Computed values

formula	space group	case	functional	remark	result
spinel nickel orthogermanate	-	+1.5% (001) biaxial strain	DFT-r2SCAN	doubtful	effective mass of electrons 0.35 m₀
B2NP	P3m1	-	DFT-r2SCAN	-	harmonic average of the effective mass of holes over crystal directions 0.310 m₀
BaTaO3	Pm-3m	-	CHGNet 0.3.0 (machine-learned potential)	-	polycrystalline longitudinal elastic wave velocity vl 4.847 km/s; polycrystalline shear wave velocity 2.298 km/s; Debye temperature (elastic) 318.5 K
EuNi2Cu3Cd	Pnma	-	PBE+U	-	formation energy -0.10 eV atom⁻¹
Pb₂Sb₂O₅	P3̄m1	-	DFT (LDA)	doubtful: it includes the strain energy of another functional's geometry	formation energy -1.09 eV atom⁻¹
Si₃Ge₂Sn	Imm2	+2.4% (001) biaxial strain	DFT-r2SCAN	-	strain energy per atom 11.04 meV atom⁻¹; mean in-plane normal stress in the tension-positive convention 3.151 GPa
KGaF₄ (potassium tetrafluorogallate)	I4̄m2	-	PET-MAD-S 1.6 (machine-learned potential)	-	c44 15.93 GPa
RbCuO	I4/mmm	-	LAK	doubtful: it includes the strain energy of another functional's geometry	formation energy -1.19 eV atom⁻¹
NbMoSe₂Te₂	-	2D sheet, +1.5% in-plane biaxial strain	DFT (LDA)	doubtful	electron work function 5.15 eV
Ti₂HfCN₂	Imm2	[100] axis strained uniaxially by -1%	DFT-PBEsol	-	electronic DOS in a window of about ±0.2 eV centered on the Fermi energy 0.357 states/eV per atom; strain energy per atom 1.530 meV atom⁻¹; uniaxial tensile stress (negative in compression) -4.670 GPa
NaLuS₂ (sodium lutetium sulfide)	R3̄m	[11̄00] axis strained uniaxially by +3%	DFT-r2SCAN	-	average lateral strain -0.630 %
Ir₂TlPb₂	P3̄m1	[0001] axis strained uniaxially by +1.2%	DFT-PBE	doubtful: it includes the strain energy of another functional's geometry	strain energy per atom -3.265 meV atom⁻¹
SeI₂ (selenium(II) iodide)	P4₂/mnm	-	DFT (LDA)	-	volume per atom 38.4 Å3/atom
ordered SnS₀.₅Se₀.₅	Pmm2	-	DFT-PBE	-	formation energy -0.41 eV atom⁻¹
ScCdInO₄	R3m	under biaxial strain of -3% in the (112̄0) plane, other dimensions fixed	DFT-PBEsol	-	⟨dNN⟩ 2.063 Å; minimum first-shell coordination distance d_min of O 2.010 Å; first-shell O bond distance (max.) 2.235 Å
ordered Ba₀.₅Sr₀.₅TiO₃	Amm2	-	DFT-PBEsol	without LO-TO splitting	ω_max(Γ) 715 cm-1